1. amorphous indium-zinc oxide (1:3 In:Zn), O atom (bonded to 1 In and 3 Zn; 2.79 Å from the defect) at interstitial H (charge +1; as a hydroxyl; nearest metals Zn at 2.4 Å, Zn at 2.4 Å, Zn at 2.6 Å, Zn at 2.6 Å and In at 2.6 Å): HSE06 on r2SCAN geometries (remark: such values missed their lab check; a learned potential made the glass) ¹⁷O quadrupolar coupling constant C_Q -1.80 MHz
2. a-InGaZnO (In:Ga:Zn = 5:1:3), O atom (bonded to 2 In and 1 Ga; 2.39 Å from the defect) at interstitial H (charge -1; as a hydroxyl; nearest metals In at 2.5 Å, In at 2.6 Å, In at 2.6 Å, Ga at 2.7 Å and Zn at 3.0 Å): r²SCAN (remark: such values missed their lab check; a learned potential made the glass; it may ionize in a larger cell; metals trap two of the electrons, and in HSE06 such forms are almost never as stable as charge +1) ¹⁷O quadrupolar coupling constant C_Q 5.46 MHz, quadrupolar asymmetry parameter ηQ 0.36
3. amorphous gallium-zinc oxide (1:1 Ga:Zn), O atom (bonded to 1 Ga and 2 Zn; 2.95 Å from the defect) at an O vacancy (charge 0; the missing O was bonded to 1 Ga and 2 Zn; nearest metals Ga at 1.5 Å, Zn at 1.6 Å, Zn at 1.7 Å, Zn at 3.5 Å and Zn at 3.6 Å): HSE06 on r2SCAN geometries (remark: such values missed their lab check; a learned potential made the glass) ¹⁷O quadrupolar coupling constant C_Q 5.58 MHz
4. a-InGaZnO (In:Ga:Zn = 2:3:1), O atom (bonded to 2 In and 1 Ga at 1.84 to 2.20 Å), quenched sample no. 4, free of defects: r²SCAN (remark: such values missed their lab check; a learned potential made the glass) ¹⁷O quadrupolar coupling constant C_Q 4.15 MHz, quadrupolar asymmetry parameter ηQ 0.44
5. amorphous indium-zinc oxide (1:5 In:Zn), O atom (bonded to 1 In and 3 Zn; 3.55 Å from the defect) at interstitial H (charge -1; as a hydroxyl; nearest metals Zn at 2.4 Å, Zn at 2.4 Å, Zn at 2.5 Å, Zn at 2.6 Å and Zn at 2.6 Å): r²SCAN (remark: such values missed their lab check; a learned potential made the glass; it may ionize in a larger cell; metals trap two of the electrons, and in HSE06 such forms are almost never as stable as charge +1; includes a lasting rearrangement of the glass) ¹⁷O quadrupolar coupling constant C_Q 2.59 MHz, quadrupolar asymmetry parameter ηQ 0.31
6. amorphous gallium-zinc oxide (1:2 Ga:Zn), O atom (bonded to 4 Zn; to 1 Ga and 3 Zn without the defect; 2.96 Å from the defect) at interstitial H (charge -1; as H on metal; nearest metals Ga at 1.5 Å, Ga at 2.6 Å, Zn at 2.9 Å, Zn at 3.0 Å and Ga at 3.1 Å): HSE06 on r2SCAN geometries (remark: such values missed their lab check; a learned potential made the glass; usually not the lowest form at this charge; includes a lasting rearrangement of the glass) ¹⁷O quadrupolar coupling constant C_Q 6.59 MHz
7. a-InGaZnO (In:Ga:Zn = 2:1:2), O atom (bonded to 2 In and 1 Ga at 1.87 to 2.09 Å), quenched sample no. 7, free of defects: r²SCAN (remark: such values missed their lab check; a learned potential made the glass) ¹⁷O quadrupolar coupling constant C_Q 5.06 MHz, quadrupolar asymmetry parameter ηQ 0.17
8. a-InGaZnO (In:Ga:Zn = 1:1:2), O atom (bonded to 1 Ga and 2 Zn; 3.44 Å from the defect) at an O vacancy with one H 3.1 Å away (charge -1; as H on metal; the missing O was bonded to 2 Ga and 1 Zn; the metals nearest to the vacant site are In at 1.8 Å, Zn at 2.1 Å, Ga at 2.7 Å, In at 3.0 Å and Ga at 3.1 Å): r²SCAN (remark: such values missed their lab check; a learned potential made the glass; it may ionize in a larger cell; metals trap two of the electrons, and in HSE06 such forms are almost never as stable as charge +1) ¹⁷O quadrupolar coupling constant C_Q 5.54 MHz, quadrupolar asymmetry parameter ηQ 0.35